Calculations on Ge migration along the O-Si⁴⁺-O path at the Si(110)/SiO2 interface (model D, around site 12, Si-O-Si angles 128° and 127°) with r2SCAN (VASP, relaxed, arrangements: 3, mesh: 4) yield a formation energy referenced to the atom in crystalline Si of 3.88 eV. Calculations on P migration along the Si⁰-Si¹⁺-O path at a rough Si(001)/SiO2 interface (entry 29, Si-Si bond length 2.36 Å, Si-O-Si bond angle 144°) with HSE06 (CP2K, on relaxed structures) yield a final-state energy relative to the initial state of the hop of 0.740 eV. With r2SCAN (our DFT code, unrelaxed, k points: 2, spin orbit: False), we obtain for tin replacing silicon at site 2 (surrounded by 2 Ti and 2 Si) in atomic plane 1 of sample 10 of an amorphous Ti0.50Si0.50 contact on silicon an energy of segregation from the bulk of -0.91 eV and a change in electron Schottky barrier height of -0.006 eV. With LDA (CP2K, on a learned potential's structure, grid ry: 600, mesh ang: 28, transmission mesh ang: 130), we obtain for a (10-14) grain boundary in Ru a grain boundary specific resistivity of 0.606 fΩ m². Calculations on O migration along the Si⁴⁺–O–Si⁴⁺ bridge in a-SiO2 (model C, across 13, Si–O–Si bond angle 127°) with hybrid DFT (HSE06) yield a diffusion barrier of 1.03 eV. With HSE06 + spin-orbit coupling, we obtain for S substituting for Ge in plane 4 (site 6, 1 Ge and 3 Si neighbors) at the a-Ti0.50(Si,Ge)0.50/Si0.5Ge0.5 interface, wide sample 3 an energy of segregation from the bulk of -1.02 eV and a change in electron Schottky barrier height of -0.667 eV. With DFT (r2SCAN), we obtain for a Σ3(112) grain boundary in Cu with P for its roomy atom an average segregation energy per defect of -0.0900 eV and a volume expansion per unit boundary area of 0.929 Å. Calculations on the P-on-Si defect in atomic layer 5 (site 4, next to 4 Si atoms) of the Si/amorphous Ti0.50Si0.50 junction, sample 14 with DFT (r2SCAN) yield a dopant-induced volume change of 1.31 Å3, a residual ΔE after dopant removal of 0.00012 eV and a magnitude of the volume change remaining once the dopant is removed of 0.29 Å3. Calculations on P for Si in plane 1 (site 1, with 2 Ge and 2 Si as neighbours) at a contact of amorphous Ti0.33(Si,Ge)0.67 on Si0.5Ge0.5, sample 2 with HSE06 + spin-orbit coupling yield an energy of segregation from the bulk of -1.07 eV and a change in electron Schottky barrier height of -0.253 eV. With HSE06 + spin-orbit coupling, we obtain for C substituting for Ge in plane 3 (site 5, 2 Ge and 2 Si neighbors) at the a-Ti0.50(Si,Ge)0.50/Si0.5Ge0.5 interface, wide sample 9 an energy of segregation from the bulk of -0.23 eV and a change in electron Schottky barrier height of -0.035 eV. With PET-MAD (a learned potential), we obtain for a (10-15) GB in Ru (configuration 2) with interstitial O at site 3 an average segregation energy per defect of -1.91 eV and a volume expansion per unit boundary area of 0.426 Å. Calculations on the insertion of SnHF into H3Si-F with CCSD(T) (PySCF, basis: cc-pV(T+d)Z) yield a complex binding energy of 34.19 kJ/mol. Calculations on the AlH + H3Si–OCH3 insertion reaction with CCSD(T) at the basis limit yield a complex binding energy of 53.47 kJ/mol, an activation barrier for insertion of -6.82 kJ/mol and a ΔE_r of -165.51 kJ/mol. Calculations on a Σ13(510) grain boundary in Cu, second form, with its roomy atom taken out and its tight atom taken out with PET-MAD (a learned potential) yield an average segregation energy per defect of -1.07 eV, a grain boundary formation energy of 1.15 J/m2 and a volume expansion per unit boundary area of 0.218 Å. With BEEF-vdW (Quantum ESPRESSO, free layers: 2, k points: 12, layers: 4), we obtain for oxygen on Co(0001) an oxygen adsorption energy (θ = 1/4 ML) of -2.51 eV. Calculations on the model E interface between Si(111) and SiO2 with sulfur moving along a 151° Si–O–Si linkage (Si³⁺–O–Si⁴⁺, across bridge 45) with HSE06 (VASP, on relaxed structures, arrangements: 3) yield a final-state energy relative to the initial state of the hop of 0.580 eV.